Calculated properties

PET-MAD-S 1.6 (machine-learned potential) run on Sc4RuAg3 in P4/mmm finished: cell volume per atom = 19 A^3/atom
LDA run on orthorhombic As2BiLi12P in Imm2, orthorhombic finished: cell volume per atom = 16 A^3/atom
GGA-PBEsol run on orthorhombic C2Hf2SiZr2 in Cmcm, orthorhombic finished: cell volume per atom = 15 A^3/atom
r²SCAN+rVV10 run on Fe3PtNi4 in Cmmm finished: cell volume per atom = 12 A^3/atom
HSE run on monoclinic Ir4P2Sb2ScTa2Y in Pm, monoclinic finished: cell volume per atom = 19 A^3/atom
GGA-PBEsol run on Y2HfRh2 in P4/mbm finished: cell volume per atom = 21 A^3/atom
GGA-PBEsol run on trigonal BaO6PdSb in P312, trigonal finished: cell volume per atom = 15 A^3/atom
GGA-PBEsol run on triclinic Ni2SeTe2 in P-1, triclinic finished: cell volume per atom = 20 A^3/atom
r²SCAN+D3(BJ) run on PtV2Te6 in C2/m finished: cell volume per atom = 26 A^3/atom
r²SCAN run on tetragonal Cl5Cs2HfI in I4mm, tetragonal finished: cell volume per atom = 35 A^3/atom
BEEF-vdW run on orthorhombic CoPd2 in Immm, orthorhombic finished: cell volume per atom = 14 A^3/atom
GGA-PBEsol run on monoclinic Ge4Pt2Rh in C2/m, monoclinic finished: cell volume per atom = 17 A^3/atom
rev-vdW-DF2 run on SnPtTe2S2 in P-1 finished: cell volume per atom = 25 A^3/atom
r²SCAN run on tetragonal Al3NiPt2 in P4/mmm, tetragonal finished: cell volume per atom = 14 A^3/atom
r²SCAN run on orthorhombic AgBa2CuLa2O8 in Amm2, orthorhombic finished: cell volume per atom = 15 A^3/atom
r²SCAN+rVV10 run on tetragonal La4O2Sn3Sr2 in I4/mmm, tetragonal finished: cell volume per atom = 30 A^3/atom
GGA-PBEsol run on monoclinic CdO6Sr4Zn in C2/m, monoclinic finished: cell volume per atom = 15 A^3/atom
r²SCAN+SOC run on Sc3BiN in R-3m finished: cell volume per atom = 18 A^3/atom
GGA-PBEsol run on hexagonal GaYZn2 in P63/mmc, hexagonal finished: cell volume per atom = 18 A^3/atom
PET-MAD-S 1.6 (machine-learned potential) run on orthorhombic Mo5Nb6W in Immm, orthorhombic finished: cell volume per atom = 17 A^3/atom
PET-MAD-S 1.6 (machine-learned potential) run on tetragonal AuCuIn in I4/mmm, tetragonal finished: cell volume per atom = 18 A^3/atom
SevenNet-0 (machine-learned potential) run on tetragonal ClPZn2 in I-42d, tetragonal finished: cell volume per atom = 23 A^3/atom
PET-OMat-S (machine-learned potential) run on hexagonal GeNi3Pd3Si2 in P-62m, hexagonal finished: cell volume per atom = 13 A^3/atom
GGA-PBEsol run on cubic Cs2H6IrK in Fm-3m, cubic finished: cell volume per atom = 17 A^3/atom
r²SCAN run on trigonal FeMnNiPd in P3m1, trigonal (remark: doubtful) finished: cell volume per atom = 13 A^3/atom
GGA-PBEsol run on KNaLiRhH6 in F-43m finished: cell volume per atom = 10 A^3/atom
GGA-PBEsol run on triclinic AgBrCl5CsRu in P1, triclinic finished: cell volume per atom = 32 A^3/atom
r²SCAN run on monoclinic CoGe4Ir3Ta4 in Pm, monoclinic finished: cell volume per atom = 15 A^3/atom
SevenNet-l3i5 (machine-learned potential) run on monoclinic CuO3V in Cm, monoclinic finished: cell volume per atom = 16 A^3/atom
GGA-PBEsol run on monoclinic Fe3Ni8 in C2/m, monoclinic finished: cell volume per atom = 11 A^3/atom
r²SCAN+D3(BJ) run on monoclinic S8Se2Sn5 in C2/m, monoclinic finished: cell volume per atom = 24 A^3/atom
r²SCAN+D3(BJ)-ATM run on rhombohedral Br2CY2 in R-3m, rhombohedral finished: cell volume per atom = 24 A^3/atom